formula	space group	functional	result
trigonal Rh2NiSr3O9	#164	r²SCAN+U	resistivity × MFP, worst axis 81.6 ×10⁻¹⁶ Ω m²; degree of transport spin polarisation -100 %
rhombohedral AlAgCu2Y4	#166	r2SCAN meta-GGA	resistivity × MFP, worst axis 19.7 ×10⁻¹⁶ Ω m²
tetragonal PdNi2Cr	#123	r2SCAN meta-GGA	resistivity × MFP, worst axis 14.8 ×10⁻¹⁶ Ω m²; degree of transport spin polarisation -24 %
orthorhombic Ga5Pd3Ba2	#72	r2SCAN meta-GGA	resistivity × MFP, worst axis 46.2 ×10⁻¹⁶ Ω m²